Within hybrid DFT (HSE06), beta-LiSn (space group I41/amd) (r2SCAN structure) is found to have a mean Fermi velocity of 10.1 ×10⁵ m/s.

Within r2SCAN + spin-orbit coupling, LaRh2Si2 (space group I4/mmm, no. 139) (crystal structure from r2SCAN) is found to have a mean Fermi velocity of 5.34 ×10⁵ m/s.